formula  system  method  remark  core-level Cl 2p3/2 binding-energy shift (relative to Cl bonded to Si in gaseous Si2Cl6) [eV]
bare wurtzite ZnO(10-10)  Cl atom (in Cl3Si; bonded to Si, and to Zn of the surface; Cl-Si 2.10 Å, Cl-surface Zn 2.56 Å) of the adsorbed product of the step Si2Cl6 → SiCl3* + SiCl3* (SiCl3 = trichlorosilyl), coverage 0.75 per nm²  HSE06 ΔSCF on r2SCAN+rVV10 geometries  not checked against measurements; the product may have lower forms  -0.69